RbGaO2 (I-42d) by MACE-MPA-0 (machine-learned potential) => elastic modulus C44 35.15 GPa, polycrystalline Poisson's ratio ν (Hill average) 0.309, speed of sound (longitudinal, polycrystalline) 4.595 km s⁻¹, shear sound speed (polycrystalline) 2.417 km s⁻¹, elastic Debye temperature θD 313.0 K